Computed values

nitrogen substituting for oxygen in amorphous InGaZnO4 (threefold O site in the pristine host, with Ga at 1.82 Å and In at 2.10 and 2.11 Å) was studied in r²SCAN (remark: a learned potential made the glass; not checked against measurements, and a related check on crystals missed; one site in one model; in a larger cell the conduction band may take its electrons), where its incorporation energy of ½N2 into the O vacancy (initial charge 0, final charge -1, Fermi energy at the CBM, negative if exothermic) equals 0.90 eV and its incorporation energy of ½N2 into the O vacancy (initial charge +2, final charge -1, Fermi energy at the CBM, negative if exothermic) equals 1.16 eV.